First-principles data

V3Al in Pm-3n, Re substituting for Al, 25% Re / PBEsol / average DOS within approximately ±0.4 eV of the Fermi level 1.158 states/eV per atom
BaCo₂N₂ (101) in I4/mcm, #140, d_slab = 10.0 Å / vdW-DF2 (remark: doubtful: it includes the strain energy of another functional's geometry) / surface energy 0.85 J/m^2